{"formula": "freestanding (001)-oriented Hf₀.₅Zr₀.₅O₂ thin film 6 cation layers thick, cut from the ferroelectric orthorhombic Pca2_1 phase", "case": "polar axis along c, alternating Hf and Zr planes, 1 H₂O adsorbed on each surface and 1 H⁺ transferred from the positive to the negative surface per 26 Å² cell", "xc": "r²SCAN+rVV10", "remark": "not checked against measurements", "surface energy (mean of both faces, relative to the crystal and free H2O at 0 K) [J m⁻²]": 0.9, "energy with respect to the bulk monoclinic (P21/c) phase and isolated H₂O at 0 K [meV per cation]": 276.6, "parent bulk phase energy with the monoclinic (P21/c) bulk set to zero [meV per cation]": 39.3}
{"formula": "freestanding (100)-oriented HfO₂ thin film 6 cation layers thick, cut from the ferroelectric orthorhombic Pca2_1 phase", "case": "c as the polar axis, uptake of 1 HCl per surface in a 25 Å² cell", "xc": "PBEsol on r²SCAN+rVV10 geometries", "remark": "not checked against measurements", "surface energy (mean of both faces, relative to the crystal and free HCl at 0 K) [J m⁻²]": 0.6, "energy with respect to the bulk monoclinic (P21/c) phase and isolated HCl at 0 K [meV per cation]": 218.4, "parent bulk phase energy with the monoclinic (P21/c) bulk set to zero [meV per cation]": 60.0, "average adsorption energy E_ads per HCl molecule, referenced to the clean slab (negative if favourable) [eV]": -1.625}
{"formula": "free-standing TiO₂ in the rutile structure (P42/mnm, (001) slab, thickness = 7 cation layers)", "case": "without adsorbed species", "xc": "PBEsol on r²SCAN+rVV10 geometries", "remark": "not checked against measurements", "surface energy (mean of both faces) [J m⁻²]": 1.6, "absolute value of the vacuum-level discontinuity across the film [eV]": 0.00}
{"formula": "a free-standing (110) film of 7 cation layers cut from monoclinic (P21/c) ZrO2", "case": "bare", "xc": "r²SCAN on r²SCAN+rVV10 geometries", "remark": "not checked against measurements", "surface energy (mean of both faces) [J m⁻²]": 1.7, "energy with respect to the bulk monoclinic (P21/c) phase [meV per cation]": 570.7, "absolute value of the vacuum-level discontinuity across the film [eV]": 0.07}
{"formula": "freestanding corundum-type Ga₂O₃ (α phase, R-3c) nanosheet with (01-12) faces and a thickness of 7 cation layers", "case": "hkl relative to a 5.0 Å × 5.0 Å × 13.4 Å cell, unpassivated", "xc": "r²SCAN on r²SCAN+rVV10 geometries", "remark": "not checked against measurements", "surface energy (mean of both faces) [J m⁻²]": 1.7, "energy relative to the bulk β (C2/m) phase [meV per cation]": 437.1, "energy of the crystal that it was cut from relative to the bulk β (C2/m) phase [meV per cation]": 28.6, "absolute value of the vacuum-level discontinuity across the film [eV]": 1.33}